DFT results

At the rev-vdW-DF2 level, the band of the bend of OH bonded to Ga and Hf (mixed with the Hf-O stretch of O bonded to Ga and Hf; Hf-O stretch of OH bonded to Hf; one mode per cell) at the reacting site after the step Hf-O-H* + GaMe3 → Hf-O-GaMe2* + CH4 (earlier: HfCl4 binds at O-H and loses Cl as HCl, then H2O replaces the grafted group's Cl with OH, releasing HCl (three times)) on α-cristobalite SiO$_{2}$(101) surface with 4.9 single silanol groups per nm² (1.6 nm² cell) (remark: such values missed their lab check in r2SCAN+rVV10; the product may have lower forms) shows a harmonic wavenumber of 629 cm^-1.
At the r²SCAN molecular dynamics level, one impact of a neutral 25 eV Ar atom on aminated monoclinic HfO2(001), with 3.8 bridging NH2 and 3.8 bridging OH per nm² (incident along the normal, aimed at a point 0.1 Å from the highest Hf atom, on a line that passes 1.90 Å from H 1.2 Å above the top and 1.82 Å from N 0.4 Å above the top, slab at 0 K, depths below the host's highest atom, negative above it) (remark: one trajectory, not a mean) shows a potential energy gained by the system at time 1.2 fs of -0.02 eV, a potential energy gained by the system at time 7.1 fs of 0.04 eV, a potential energy gained by the system at time 13 fs of 0.52 eV, a potential energy gained by the system at time 19 fs of 2.11 eV, a potential energy gained by the system at time 25.1 fs of 7.15 eV and a potential energy gained by the system at time 32 fs of 18.98 eV.
At the r²SCAN on r²SCAN+rVV10 geometries level, a surface O atom (bonded to H and 2 Al, and to Al of the adsorbate; 0.1 Å above the adsorbate-free surface's top heavy atom) beside the adsorbed product of the step O-H* + O-AlEt2* → (O)2AlEt* + C2H6 (earlier: AlEt3 monomer binds at O-H and loses Et as C2H6) on α-Al$_{2}$O$_{3}$ (0001) (hydroxylated, bridging OH: 15.3 nm⁻²) (coverage 0.73 per nm²) (remark: the product may have lower forms) shows a net Bader charge of the oxygen atom in the ground state of -1.51 e and a Q$_{Bader}$ of O (final state, incl. core-hole charge) of -0.95 e.